Calculated properties

compound	symmetry	case	functional	remark	result
Y3MnAl3Ge2	P-62m	-	DFT (r2SCAN)	not the ground state	DOS near E<sub>F</sub> (about ±0.4 eV) 0.461 states/eV per atom; electron spin polarization in an energy window around E<sub>F</sub> -18.24 %; maximum local spin moment 3.055 μ_B
tetragonal Zr<sub>2</sub>FeNi<sub>9</sub>	P4/mmm, no. 123	neutral point defect Zr<sub>Ni</sub> (site 4 of 4), 48-atom host supercell, chemical potentials taken from the elemental phases	DFT (r2SCAN)	-	energy of formation 1.34 eV